| Compound | Space group | Case | Method | Remark | Result |
|---|---|---|---|---|---|
| BH3 adsorbed on bare α-Al2O3(0001) | - | coverage 0.73 per nm², intact | HSE06-D3//r2SCAN+rVV10 | not checked against measurements | Ead referenced to 0.5 B₂H₆ -0.90 eV |
| GeHfTe | P4/nmm | DFT-r2SCAN optimised crystal structure | PBEsol + Boltzmann transport with a constant mean free path | the same calculation in r2SCAN missed its lab check; so anisotropic that a polycrystal's value can lie far from the mean | ordinary RH at 295 K (H ∥ a, low-field limit, negative if electron-like) -14.4 ×10⁻¹⁰ m³/C; low-field ordinary RH (295 K, H ∥ c) 1.09 ×10⁻¹⁰ m³/C; ordinary ⟨RH⟩ (295 K, B → 0, orientation average) -9.21 ×10⁻¹⁰ m³/C |
| one Mn atom on a substrate-free 1H-MoTe₂ single layer with an isolated Te vacancy in the upper atomic plane of Te | - | - | rev-vdW-DF2 on r2SCAN+rVV10 geometries | the same calculation in r2SCAN+rVV10 missed its lab check; the path didn't fully converge | transition-state energy relative to the isolated atom, for passage through the sheet -2.23 eV; transition-state energy of through-layer migration, adatom on the pristine layer as reference -1.66 eV |
| single N-for-O substitution in an amorphous oxide with cation composition In:Ga:Zn = 2:1:1 | - | average over sites | DFT (r2SCAN) | a learned potential made the glass; not checked against measurements, and a related check on crystals missed; the RPA puts such levels lower in energy | Ec − ε(+/-) 0.59 eV |